Computed values

1. ScGa2AlO6 (R3), Sn substituting for Al, 1 in 4: DFT (PBEsol) a-axis length 5.080 Å, cell length c 13.75 Å, average distance from the dopant site to its 6 nearest neighbors 2.130 Å, change in cell volume per atom 4.279 %